Calculated properties

Q: What does transition-state theory on r2SCAN+rVV10 give for the etch step (*Si)2SiCl2 + HCl(g) → (*Si)SiCl3 + *SiH (HCl breaking the Si-Si back bond; once the site has reacted with 1 HCl) on H-terminated Si(100)-(2×1), one H per dimer atom (1.18 nm² supercell) (remark: this method missed its lab check on barriers; a higher saddle may lie on the way; a lower path may exist; other bonds change too)?
A: The log10 of the gas-surface reaction rate per open site in s⁻¹ at 1 Torr and 25 °C, gas phase as the initial state is -25.1, the log10 of the gas-surface reaction rate per open site in s⁻¹ at 1 Torr and 250 °C, gas phase as the initial state is -13.0, the log10 of the gas-surface reaction rate per open site in s⁻¹ at 1 Torr and 600 °C, gas phase as the initial state is -6.4 and the log10 k_ads→TS (s⁻¹) at 25 °C, adsorbed state as reactant is -18.4.